DFT results

When ZrFe2Cu [R3m] is calculated with r²SCAN, the average volume per atom is 14.3 Å³/atom. When PtAu2O5 [P2/m] is calculated with r²SCAN, the average volume per atom is 13.2 Å³/atom. We ran r²SCAN on ScHf3N5 [Cmcm] (spin-paired calculation) and found that its average volume per atom is 12.0 Å³/atom. We ran r²SCAN+rVV10 on Ti3NbAs5 [C2/m] and found that its average volume per atom is 17.8 Å³/atom. When LaPtNbO6 [P-1] is calculated with HSE06, the average volume per atom is 12.6 Å³/atom. When TiRu2P3 [P21/c] (no spin) is calculated with r²SCAN+rVV10, the average volume per atom is 14.1 Å³/atom. When Na15CaIn4O9F11 [Pm] is calculated with r²SCAN, the average volume per atom is 12.3 Å³/atom. When Al3Si4Sb3 [P1] (no spin) is calculated with r²SCAN+rVV10, the average volume per atom is 25.8 Å³/atom.